Computed values

hybrid DFT (HSE06) gives fluorine substituting for oxygen in amorphous InGaZnO$_{4}$ (O site, original bond lengths 1.89 Å (Ga), 2.07 Å (Zn), 2.13 Å (In), 2.15 Å (Zn)) (remark: a learned potential made the glass; not checked against measurements; one site in one model; includes a lasting rearrangement of the glass) a (+1/−1) transition level below the conduction band of -0.60 eV.